DFT results

compound & space group & case & functional & remark & κ$_L$ ∥ a (within one 100 nm grain) [W m-1 K-1] & phonon thermal conductivity in the b direction inside one 100 nm grain [W m-1 K-1] & intragranular κ$_{lat}$ along the c axis (grain size 100 nm) [W m-1 K-1] \\
\hline
LiSr$_4$Si$_4$N$_8$F & P4nc, No. 104 & at 600 K & r²SCAN & - & 2.2 & 2.2 & 3.3 \\
Zn$_3$SeS$_2$ & Cc, No. 9 & at 600 K & r²SCAN & - & 4.1 & 3.7 & 4.1 \\
Sr$_2$TiIrO$_6$ & C2/m, No. 12 & at 300 K & r²SCAN & metallic, and in good metals electrons carry most of the heat; the lattice part leaves out scattering by electrons, so may be too high & 3.7 & 4.1 & 3.9 \\
LiMnAs & P4/nmm, No. 129 & at 300 K & r²SCAN & - & 6.9 & 6.9 & 2.9 \\
MgFeAlO$_4$ & P4$_1$22, No. 91 & at 600 K & r2SCAN+U & - & 5.6 & 5.6 & 6.2 \\
PtSiSb & Pbca & at 300 K & r²SCAN & - & 9.4 & 6.6 & 5.3 \\
CsBeCl$_3$ & C2/m, No. 12 & at 300 K & r2SCAN+rVV10 & - & 0.50 & 0.59 & 0.42 \\
ordered MgTe$_{0.75}$Se$_{0.25}$ & P-4m2, No. 115 & at 300 K & r2SCAN+rVV10 & - & 5.4 & 5.4 & 3.5 \\
BiIn$_2$SbTe$_4$ & P2/m, No. 10 & at 300 K & r2SCAN+rVV10 & - & 1.2 & 1.4 & 1.1 \\
SrBiO$_2$I & Cmcm, No. 63 & at 600 K & r²SCAN & - & 1.5 & 0.45 & 2.2 \\
CuGa$_5$Te$_8$ & P-42m, No. 111 & at 300 K & r2SCAN+rVV10 & - & 3.0 & 3.0 & 2.0 \\
Y$_2$CuP$_2$O & C2/m, No. 12 & at 300 K & r²SCAN & - & 2.0 & 3.2 & 2.0 \\
MgGa$_2$SiN$_4$ & I-42m, No. 121 & at 300 K & r²SCAN & - & 29 & 29 & 23 \\
CeScS3 & Pnma & at 300 K & r²SCAN & - & 1.8 & 1.8 & 1.5 \\
Sr$_3$MnTiO$_7$ & I4mm, No. 107 & at 600 K & r2SCAN+U & - & 3.5 & 3.5 & 1.7 \\
ordered Cd$_{0.5}$Zn$_{0.5}$SnAs$_2$ & I-4, No. 82 & at 300 K & r2SCAN+rVV10 & - & 3.9 & 3.9 & 3.6 \\